Task: estimate the r2SCAN+rVV10 result for TaCl5 on fluorinated wurtzite ZnO(10-10) with 11.9 F/nm² (coverage 0.75 per nm², intact) (remark: the surface is metastable, as it has a lower form; at best metastable, as a reacted form is lower in r2SCAN+rVV10; a bond of the surface opens).
Answer: q_ads (Bader, net) 0.06 e and VL shift upon adsorption -0.45 eV

Task: estimate the r2SCAN+rVV10 result for 1,3-dimethylimidazol-2-ylidene adsorbed on amorphous Al2O3 with 7.2 OH per nm² (coverage 0.90 per nm², intact) (remark: one small patch, and a learned potential made the glass; the surface is metastable, as it has a lower form).
Answer: q_ads (Bader, net) 0.04 e and VL shift upon adsorption -1.33 eV

Task: estimate the r2SCAN+rVV10 result for Cr(CO)6/C54-TiSi2(001), clean surface (coverage 0.64 per nm², intact) (remark: the thin slab distorts; the surface is metastable, as it has a lower form).
Answer: q_ads (Bader, net) -4.24 e and change in work function on adsorption (ΔΦ) 0.94 eV

Task: estimate the rev-vdW-DF2 result for atomic H coadsorbed with 3.7 preadsorbed N atoms per nm² on Ir(211) (1.09 nm² cell).
Answer: total net Bader charge summed over the adsorbate atoms -0.10 e, ΔΦ_ads -0.09 eV and maximum harmonic vibrational wavenumber of the adsorbate 1574 cm^-1